Crystal, Symmetry, System, Method, Remark, Result, experimental value
LaY, No. 160, "neutral vacancy on the La sublattice (site 1 of 3), supercell size: 24 atoms", r2SCAN meta-GGA, -, N(E) within ~0.4 eV of E_F 1.522 states/eV per atom, -
WC-type NbN, -, "(11-20) surface plane, film thickness 5.9 Å", DFT (PBE), -, N(E) within ~0.2 eV of E_F 0.611 states/eV per atom, -
MgHgTe2, No. 160, "(11-20) surface plane, film thickness 9.2 Å", revTPSS, -, E_vac − E_VBM 5.43 eV, -
GaAlS3, No. 12, -, DFT (PBEsol), -, heat of formation -0.88 eV per atom, -
Zr3CN2, No. 164, "Cl-on-N substitution, site fraction 1/8", DFT (PBEsol), -, N(E) within ~0.4 eV of E_F 0.295 states/eV per atom, -
pyrite-type SnO2, -, "(0 0 1) surface plane, film thickness 7.7 Å", SevenNet-0 (machine-learned potential), -, γ_surf 1.32 J m⁻², -
zinc-blende GaP, -, -, PET-OMat-S+D3(BJ) (machine-learned potential), -, heat of formation -0.40 eV per atom, "formation enthalpy = -24.4 kcal/mol (sphalerite, 298 K, dissociation pressure)"
zinc blende ZnS, -, -, DFT-LDA, -, cell length a 5.304 Å; density 4.338 g/cm3; average nearest-neighbor distance 2.297 Å; mean interatomic distance between sulfur and its 4 nearest neighbouring atoms 2.297 Å, "a = 5.409 Å (cubic), density = 4.1 g/cm³ (zinc blende, average for mineral)"
Sn2STe, R-3m, -, PET-OMat-S (machine-learned potential), -, average volume per atom 28.7 A^3/atom, -
FePtGa2, No. 123, "(1 1 0) surface plane, film thickness 8.4 Å", DFT (PBEsol), doubtful, average nearest-neighbor distance 2.498 Å; z_max − z_min of the slab's atomic positions 6.626 Å; shortest nearest-neighbor distance 2.408 Å, -
Mg3Cd3S3TeSe2, No. 157, -, PET-MAD-S 1.6 (machine-learned potential), -, heat of formation -1.10 eV per atom, -
hcp Pd, No. 194, -, r2SCAN meta-GGA, -, calculated energy gap 0.00 eV, "Pd (phase not stated): band gap = 0 eV (a metal, no gap)"
VO2, -, "(100) film, ≈11 Å thick, O → Se substitution at the outermost O sites", RPBE, -, vacuum work function 5.08 eV, -
AlB2P3, No. 156, "(11-20) surface plane, film thickness 8.5 Å", HSEsol, -, E_vac − E_VBM 5.70 eV, -
TlAg3, No. 225, -, MACE-MPA-0 (machine-learned potential), doubtful: the cell and its end members may not have kept one structure, "mixing enthalpy (reference states: Tl and Ag, both in space group Im-3m) 79.56 meV per atom", -
Rh2Al9, P21/c, "(001) surface, 4.3 Å film", DFT (PBEsol), -, average nearest-neighbor distance 2.443 Å; z_max − z_min of the slab's atomic positions 3.880 Å; shortest nearest-neighbor distance 2.373 Å, -